{"compound": "Li2PdTeO6", "space_group": "R3", "system": "bromine on the tellurium site, substituted fraction x = 1/4", "method": "DD-r2SCANH", "calculated gap between filled and empty levels [eV]": 2.427, "net spin moment of the cell [μB]": 1, "largest spin moment on one atom [μB]": 0.264}
{"compound": "Ta2Ru3Co3", "space_group": "P-4m2", "method": "rev-vdW-DF2", "density of states within about 0.4 eV of the Fermi level [states/eV per atom]": 1.103}
{"compound": "ZrRhZnIn", "space_group": "F-43m", "system": "tantalum on the zirconium site, substituted fraction x = 1/8", "method": "r2SCAN+SOC", "substitution energy [eV]": 1.1}
{"compound": "Co2GeSi", "space_group": "R3", "system": "neutral germanium vacancy (site 2 of 2), 32-site supercell", "method": "r2SCAN+rVV10", "remark": "doubtful: the moment doesn't fit the electron count, so bands are partly filled on this k-mesh", "net spin moment of the cell [μB]": 5.875, "largest spin moment on one atom [μB]": 0.748}
{"compound": "Na2SiTeO6", "space_group": "R3", "system": "F substituting for O (4-fold site), 1 in 24", "method": "HSE06", "remark": "doubtful: the result may have an error that comes from the set-up or the analysis", "mean distance from the doped site to its 2 nearest neighbours [Å]": 2.004}
{"compound": "rutile vanadium dioxide", "system": "iron on the vanadium site, substituted fraction x = 1/8", "method": "HSE06", "remark": "doubtful", "net spin moment of the cell [μB]": 5, "largest spin moment on one atom [μB]": 1.185}
{"compound": "(010)-oriented LiTlZnSe2 surface", "space_group": "C2/m", "system": "6.2 Å slab", "method": "PBEsol", "ionization energy [eV]": 5.0}
{"compound": "MgCu2SiS4", "space_group": "Pmn21", "system": "Re substituting for Cu, 1 in 8", "method": "LDA", "remark": "doubtful: it includes the strain energy of another functional's geometry", "substitution energy [eV]": 4.6}
{"compound": "La2Ir4GaSi3", "space_group": "C222", "system": "calcium on the lanthanum site, substituted fraction x = 1/6", "method": "BEEF-vdW", "remark": "doubtful: it includes the strain energy of another functional's geometry", "substitution energy [eV]": 0.8}
{"compound": "(100)-oriented Cd4HgSeTe4 surface", "space_group": "Imm2", "system": "6.8 Å slab", "method": "HSE06", "ionization energy [eV]": 5.7}
{"compound": "chalcopyrite CuGaSe2", "space_group": "I-42d", "system": "(110) surface, 7.9 Å film", "method": "PBEsol", "surface energy [J/m2]": 0.4}
{"compound": "Bi4Sb2Se4Te5", "space_group": "Cm", "system": "ultrathin sheet, 2-layer", "method": "rVV10", "hole mass (harmonic mean over directions) [m_e]": 0.298}
{"compound": "(001)-oriented Ba2NbO4 surface", "space_group": "I4/mmm", "system": "13.2 Å slab", "method": "PBEsol", "surface energy [J/m2]": 0.5}
{"compound": "Fe3Al2Si", "space_group": "P63/mmc", "system": "neutral aluminum vacancy, 36-atom supercell, referenced to the pure elements", "method": "PET-OMat-S (machine-learned potential)", "defect formation energy [eV]": 2.5}
{"compound": "TiS", "space_group": "P-6m2", "system": "O substituting for S, 1 in 18", "method": "HISS", "density of states within about 0.4 eV of the Fermi level [states/eV per atom]": 0.111}
{"compound": "Sc3RuGa3Ge2", "space_group": "P31m", "system": "titanium on the scandium site, substituted fraction x = 1/9", "method": "r2SCAN", "density of states within about 0.4 eV of the Fermi level [states/eV per atom]": 0.277}